Q: What does rev-vdW-DF2 give for the reaction of adsorbed Al(N(CH3)2)3 with adsorbed ScBr3 to give adsorbed Al(N(CH3)2)3Br and ScBr2 on the Al/Sc-terminated (111) surface of Al3Sc?
A: The Sc-Br bond length in the transition state (breaking bond) is 3.53 Å, the Al–Br distance in the transition state, forming bond is 2.71 Å, the ν_imag of the transition state (magnitude, slab frozen) is 41 cm^-1, the total net Bader charge of the adsorbed species in the TS geometry is -0.96 e and the change in forward activation energy on including zero-point energy is 0.02 eV.